DFT results

Formula, Space group, System, Theory, Result
intermetallic Mg5Zn3, Amm2, -, SevenNet-l3i5 (machine-learned potential), V/N 19.3 Å3/atom
titanium iridium silicide Ti3IrSi4, Pm, "bismuth substitutional on silicon (site 4 of 4), 12.5% Bi", DFT-PBE, average DOS within approximately ±0.4 eV of the Fermi level 0.611 states/eV per atom